First-principles data

compound, case, functional, remark, result
bare MgO(100) surface, "surface Mg atom (bonded to 5 O, and to N of the adsorbate; 0.3 Å above the adsorbate-free surface's top heavy atom) beside the adsorbed product of the step SiMe3(NMe2) → SiMe3* + NMe2*, adsorbed at a surface density of 0.71 × 10¹⁴ per cm²", HSE06 ΔSCF on r2SCAN+rVV10 geometries, "its lab check passed, but had no case like this; its calibration, in a metal, may not carry over; the product may have lower forms", "core-level Mg 2p3/2 binding energy (from the vacuum level of the adsorbate-free surface, calibrated to one measured line) 53.21 eV"
amorphous SiO2 with 4.1 OH groups/nm², "Mg atom (bonded to 6 C, and to 2 O of the surface) of intact adsorbed MgCp2, adsorbed at a surface density of 0.69 × 10¹⁴ per cm²", PBEsol ΔSCF on r2SCAN+rVV10 geometries, "its lab check passed, but had no case like this; one small patch, and a learned potential made the glass; the surface is metastable, as it has a lower form; partly dissociated, with a bond stretched by over 18%; its calibration, in a metal, may not carry over", "core-level Mg 2p3/2 binding energy (from the vacuum level of the adsorbate-free surface, calibrated to one measured line) 55.62 eV"
bare amorphous InGaZnO4 substrate, "Mg atom (in C5H5Mg; bonded to 3 C, and to 3 O of the surface) of reacted MgCp2 (split into C5H5Mg (on O and Zn) and C5H5 (on In)), adsorbed at a surface density of 0.86 × 10¹⁴ per cm²", HSE06 ΔSCF on r2SCAN+rVV10 geometries, "its lab check passed, but had no case like this; one small patch, and a learned potential made the glass; its calibration, in a metal, may not carry over; other products may be lower", "core-level Mg 2p3/2 binding energy (from the vacuum level of the adsorbate-free surface, calibrated to one measured line) 56.16 eV"
"silicon (100) surface (2×1) whose dimers each carry one hydrogen atom and one OH group, with all the groups on the same side of the row", "Mg atom (bonded to 10 C, and to O of the surface) of intact adsorbed MgCp2, adsorbed at a surface density of 0.85 × 10¹⁴ per cm²", HSE06 ΔSCF on r2SCAN+rVV10 geometries, "its lab check passed, but had no case like this; its calibration, in a metal, may not carry over", "core-level Mg 2p3/2 binding energy (from the vacuum level of the adsorbate-free surface, calibrated to one measured line) 55.42 eV"
uncovered (0001) face of ruthenium, "Mg atom (bonded to 2 C, and to 4 Ru of the surface) of intact adsorbed MgCp2, adsorbed at a surface density of 0.99 × 10¹⁴ per cm²", r2SCAN ΔSCF on r2SCAN+rVV10 geometries, "its lab check passed, but had no case like this; partly dissociated, with a bond stretched by over 18%; its calibration, in a metal, may not carry over", "core-level Mg 2p3/2 binding energy (from the Fermi level, calibrated to one measured line) 49.74 eV"
uncovered (0001) face of cobalt, "Mg atom (in C5H5Mg; bonded to 5 C, and to 3 Co of the surface) of reacted MgCp2 (split into C5H5Mg (on Co) and C5H5 (on Co)), adsorbed at a surface density of 1.19 × 10¹⁴ per cm²", r2SCAN ΔSCF on r2SCAN+rVV10 geometries, "its lab check passed, but had no case like this; its calibration, in a metal, may not carry over; other products may be lower", "core-level Mg 2p3/2 binding energy (from the Fermi level, calibrated to one measured line) 49.93 eV"
"gaseous bis(N,N'-diisopropylacetamidinato)magnesium (Mg(iPr-amd)2)", "Mg atom (bonded to 4 N), single molecule in vacuum", RPBE ΔSCF on r2SCAN+rVV10 geometries, "its lab check passed, but lacked some of these elements; its calibration, in a metal, may not carry over", "core-level Mg 2p3/2 binding energy (from the vacuum level, calibrated to one measured line) 54.77 eV"